Task: estimate the PBE+D3(BJ) result for the neutral Se vacancy (VSe) (site 1 of 3) in ordered SnS0.5Se1.5 (P3m1, #156) (24-atom supercell).
Answer: average outward displacement of the defect's nearest neighbors 0.018 Å and maximum change in position of a host atom 0.619 Å

Task: estimate the PBEsol result for the neutral Pb vacancy (VPb) (next to 3 Ge and 1 Si) in PbSiGe2 (P3m1, #156) (32-atom supercell).
Answer: average outward displacement of the defect's nearest neighbors -0.675 Å and maximum change in position of a host atom 0.837 Å

Q: What does PBE give for the neutral In vacancy (VIn) (next to 1 As and 3 Sb) in ordered InAs0.5Sb0.5 (P3m1, #156) (36-atom supercell)?
A: The average outward displacement of the defect's nearest neighbors is -0.477 Å and the maximum change in position of a host atom is 0.523 Å.

Task: estimate the PBEsol result for the neutral Zn vacancy (VZn) (next to 3 S and 1 Se) in ordered ZnS0.5Se0.5 (R3m, #160) (28-atom supercell).
Answer: average outward displacement of the defect's nearest neighbors -0.060 Å and maximum change in position of a host atom 0.180 Å